formula  symmetry  method  remark  result  experiment
Mn₃FeCo₁₀  Pm, no. 6  MEAM (force field)  -  Hill-averaged shear modulus GH 70.26 GPa; E_Hill 186.8 GPa; maximum phonon frequency at Γ (simulation cell) 265.8 cm^-1; excess enthalpy over a mechanical mixture of R-3m Mn₂Co₅ and R-3m Fe₂Co₅ -3.581 meV/atom; Poisson's ratio (Voigt–Reuss–Hill average) 0.329; aggregate compressional wave velocity VP 5.708 km s⁻¹  -
Rb₆TaNbSe₆Te₂  Cm, no. 8  PET-OMAD-S+D3(BJ) (machine-learned potential)  -  Hill-averaged shear modulus GH 8.79 GPa; E_Hill 22.80 GPa; maximum phonon frequency at Γ (simulation cell) 323.6 cm^-1; excess enthalpy over a mechanical mixture of Cmc21 Rb₃NbSe₃Te and Cmc21 Rb₃TaSe₃Te -0.016 meV/atom; Poisson's ratio (Voigt–Reuss–Hill average) 0.296; aggregate compressional wave velocity VP 2.554 km s⁻¹  -
FeSi₂ (iron disilicide)  P4₂/mnm, no. 136  r2SCAN  -  Hill-averaged shear modulus GH 78.88 GPa; E_Hill 200.9 GPa; c11 215.9 GPa; c12 189.5 GPa; c13 57.57 GPa; c33 294.1 GPa  FeSi2 (Cmce): Young's modulus = 205 GPa
FeAlGe  P4/nmm, no. 129  PET-OMat-S (machine-learned potential)  -  Hill-averaged shear modulus GH 72.25 GPa; E_Hill 182.4 GPa; c11 226.0 GPa; c12 50.69 GPa; c13 86.49 GPa; c33 263.2 GPa  -
CuInSn₂  P4/mmm, no. 123  PET-OMat-S (machine-learned potential)  -  Hill-averaged shear modulus GH 14.07 GPa; E_Hill 38.34 GPa; c11 81.75 GPa; c12 30.23 GPa; c13 29.97 GPa; c33 73.42 GPa  -
Sc₄BiTeSe₂  I-4m2, no. 119  PET-OMat-S (machine-learned potential)  -  Hill-averaged shear modulus GH 30.80 GPa; E_Hill 80.22 GPa; maximum phonon frequency at Γ (simulation cell) 236.2 cm^-1; excess enthalpy over a mechanical mixture of I4/mmm Sc₄BiTe₃ and I4/mmm Sc₄BiSe₃ 7.603 meV/atom; Poisson's ratio (Voigt–Reuss–Hill average) 0.302; aggregate compressional wave velocity VP 4.290 km s⁻¹  -
Fe2CoNi5  Cmmm  MEAM (force field)  -  Hill-averaged shear modulus GH 92.24 GPa; E_Hill 238.5 GPa; maximum phonon frequency at Γ (simulation cell) 305.9 cm^-1; excess enthalpy over a mechanical mixture of Cmmm Co₃Ni₅ and Cmmm Fe₃Ni₅ -35.77 meV/atom; Poisson's ratio (Voigt–Reuss–Hill average) 0.293; aggregate compressional wave velocity VP 6.061 km s⁻¹  -
Y3IrO7  Cmcm  SevenNet-0 (machine-learned potential)  -  Hill-averaged shear modulus GH 65.60 GPa; E_Hill 170.4 GPa; maximum phonon frequency at Γ (simulation cell) 676.5 cm^-1; Poisson's ratio (Voigt–Reuss–Hill average) 0.299; aggregate compressional wave velocity VP 5.904 km s⁻¹; isotropic aggregate VS 3.162 km s⁻¹  -
Cu2GeTe3  Cm  PET-MAD-S 1.6 (machine-learned potential)  -  Hill-averaged shear modulus GH 22.55 GPa; E_Hill 59.29 GPa; Poisson's ratio (Voigt–Reuss–Hill average) 0.315; aggregate compressional wave velocity VP 3.729 km s⁻¹; isotropic aggregate VS 1.939 km s⁻¹; elastic-constant Debye temperature TD 215.7 K  -
Nb₂VC₂  P4/mbm, no. 127  PET-MAD-S 1.6 (machine-learned potential)  -  Hill-averaged shear modulus GH 130.3 GPa; E_Hill 331.0 GPa; c11 429.1 GPa; c12 167.3 GPa; c13 126.8 GPa; c33 455.8 GPa  -
CoPd₂Pt₂Ni₄  Imm2, no. 44  PET-OMat-S (machine-learned potential)  -  Hill-averaged shear modulus GH 73.21 GPa; E_Hill 194.1 GPa; maximum phonon frequency at Γ (simulation cell) 229.3 cm^-1; excess enthalpy over a mechanical mixture of I4/mmm CoPt₄Ni₄ and I4/mmm CoPd₄Ni₄ -6.302 meV/atom; Poisson's ratio (Voigt–Reuss–Hill average) 0.325; aggregate compressional wave velocity VP 4.726 km s⁻¹  -
PtAuGa2  Pmc21  SevenNet-0 (machine-learned potential)  doubtful: it relaxed to a cell whose proportions differ from the given one's by over 8%  Hill-averaged shear modulus GH 15.98 GPa; E_Hill 45.44 GPa; Poisson's ratio (Voigt–Reuss–Hill average) 0.422; aggregate compressional wave velocity VP 3.069 km s⁻¹; isotropic aggregate VS 1.128 km s⁻¹; elastic-constant Debye temperature TD 146.7 K  -
TiNi₃Al₄  I4/mmm, no. 139  SevenNet-0 (machine-learned potential)  -  Hill-averaged shear modulus GH 42.31 GPa; E_Hill 116.2 GPa; c11 231.8 GPa; c12 123.9 GPa; c13 135.6 GPa; c33 157.7 GPa  -
Hf₅ZrAlAs₂  Amm2, no. 38  PET-OMat-S (machine-learned potential)  -  Hill-averaged shear modulus GH 58.26 GPa; E_Hill 151.4 GPa; maximum phonon frequency at Γ (simulation cell) 434.4 cm^-1; excess enthalpy over a mechanical mixture of P-62m Zr₆AlAs₂ and P-62m Hf₆AlAs₂ 14.51 meV/atom; Poisson's ratio (Voigt–Reuss–Hill average) 0.299; aggregate compressional wave velocity VP 4.338 km s⁻¹  -
PtAl₂In₂Ga  P-4m2, no. 115  MACE-MPA-0 (machine-learned potential)  -  Hill-averaged shear modulus GH 21.32 GPa; E_Hill 58.00 GPa; excess enthalpy over a mechanical mixture of P4/mmm PtAl₄Ga and P4/mmm PtIn₄Ga 75.25 meV/atom; Poisson's ratio (Voigt–Reuss–Hill average) 0.360; aggregate compressional wave velocity VP 3.666 km s⁻¹; isotropic aggregate VS 1.712 km s⁻¹  -
TaTiNb₂Zn₁₂  I4/mmm, no. 139  SevenNet-0 (machine-learned potential)  -  Hill-averaged shear modulus GH 30.53 GPa; E_Hill 84.49 GPa; maximum phonon frequency at Γ (simulation cell) 216.1 cm^-1; excess enthalpy over a mechanical mixture of P4/mmm TaNbZn₆ and P4/mmm TiNbZn₆ 0.897 meV/atom; Poisson's ratio (Voigt–Reuss–Hill average) 0.384; aggregate compressional wave velocity VP 4.453 km s⁻¹  -
CdMg₃Zn₂Te₆  Cm, no. 8  SevenNet-l3i5+D3(BJ) (machine-learned potential)  -  Hill-averaged shear modulus GH 12.69 GPa; E_Hill 34.60 GPa; maximum phonon frequency at Γ (simulation cell) 255.5 cm^-1; excess enthalpy over a mechanical mixture of Cm CdZn₅Te₆ and Cm CdMg₅Te₆ 6.698 meV/atom; Poisson's ratio (Voigt–Reuss–Hill average) 0.364; aggregate compressional wave velocity VP 3.549 km s⁻¹  -
Hf₂NbGe  P4/mmm, no. 123  MACE-MPA-0 (machine-learned potential)  -  Hill-averaged shear modulus GH 56.40 GPa; E_Hill 150.1 GPa; c11 196.5 GPa; c12 140.7 GPa; c13 98.07 GPa; c33 265.3 GPa  -
Sc₄Rh₅In  P4/mmm, no. 123  PBEsol  -  Hill-averaged shear modulus GH 66.11 GPa; E_Hill 174.0 GPa; c11 239.1 GPa; c12 121.4 GPa; c13 111.8 GPa; c33 253.3 GPa  -
SrLaCuTe3  P21/m  PBEsol  -  Hill-averaged shear modulus GH 17.70 GPa; E_Hill 45.84 GPa; Poisson's ratio (Voigt–Reuss–Hill average) 0.295; aggregate compressional wave velocity VP 3.225 km s⁻¹; isotropic aggregate VS 1.739 km s⁻¹  -
TaW₃Mo₂  P4/mmm, no. 123  EAM (force field)  -  Hill-averaged shear modulus GH 125.9 GPa; E_Hill 326.0 GPa; c11 427.9 GPa; c12 183.5 GPa; c13 184.6 GPa; c33 426.0 GPa  -
InAu2Sb  R-3m  PET-MAD-S 1.6 (machine-learned potential)  -  Hill-averaged shear modulus GH 11.83 GPa; E_Hill 33.84 GPa; c11 111.3 GPa; c12 69.78 GPa; c13 71.17 GPa; c33 85.83 GPa  -
Zr₄Rh₄InGa₃  Imm2, no. 44  PET-MAD-S 1.6 (machine-learned potential)  -  Hill-averaged shear modulus GH 43.27 GPa; E_Hill 117.8 GPa; maximum phonon frequency at Γ (simulation cell) 253.8 cm^-1; excess enthalpy over a mechanical mixture of P-6m2 ZrRhGa and P-6m2 ZrRhIn 4.201 meV/atom; Poisson's ratio (Voigt–Reuss–Hill average) 0.361; aggregate compressional wave velocity VP 4.768 km s⁻¹  -
KNa2Au3AsP  R3m  r2SCAN  -  Hill-averaged shear modulus GH 13.59 GPa; E_Hill 36.04 GPa; excess enthalpy over a mechanical mixture of R-3m KNa₂Au₃As₂ and R-3m KNa₂Au₃P₂ 0.218 meV/atom; Poisson's ratio (Voigt–Reuss–Hill average) 0.326; aggregate compressional wave velocity VP 2.778 km s⁻¹; isotropic aggregate VS 1.413 km s⁻¹  -